Ca1 Ge1 Se2 [Fd-3m]; vdW-DF3-opt2; min. optical phonon freq. at Γ (imag. as negative): 17.66 1/cm
Ga1 Hg1 Ir2 [Fm-3m]; r2SCAN; min. optical phonon freq. at Γ (imag. as negative): 102.1 1/cm
Sn1 Te6 Zn5 [P3m1]; SevenNet-l3i5 (machine-learned potential); min. optical phonon freq. at Γ (imag. as negative): 10.14 1/cm
Ir4 Mo1 Ti3 [R-3m]; MACE-MPA-0 (machine-learned potential); min. optical phonon freq. at Γ (imag. as negative): 56.56 1/cm
SiGe [P-6m2], +1.5% biaxial strain in the (10-10) plane, other dimensions held; GFN1-xTB (tight binding); min. optical phonon freq. at Γ (imag. as negative): 52.44 1/cm
Nb1 Rh2 Zr2 [Immm]; HISS; min. optical phonon freq. at Γ (imag. as negative): 96.86 1/cm
Br6 Cs1 Ge1 Sb1 [P312]; PBEsol; min. optical phonon freq. at Γ (imag. as negative): 15.79 1/cm; ε∞ (isotropic average): 3.947; orientationally averaged refractive index in the long-wavelength limit: 1.987
Mo1 Nb4 Ta2 [C2/m]; PET-OMat-S (machine-learned potential); min. optical phonon freq. at Γ (imag. as negative): 88.33 1/cm
Al4PAsBiSb [Pm]; PET-MAD-S 1.6 (machine-learned potential); min. optical phonon freq. at Γ (imag. as negative): 35.66 1/cm
ordered Ba0.25Ca0.75O3 [C2]; SevenNet-l3i5 (machine-learned potential); min. optical phonon freq. at Γ (imag. as negative): 70.27 1/cm
Ga2 Ge1 O6 Zn1 [R3]; SevenNet-l3i5+D3(BJ) (machine-learned potential); min. optical phonon freq. at Γ (imag. as negative): 122.1 1/cm
Ba3 La1 Mg4 [P4/mmm]; PET-OMat-S (machine-learned potential); min. optical phonon freq. at Γ (imag. as negative): 39.46 1/cm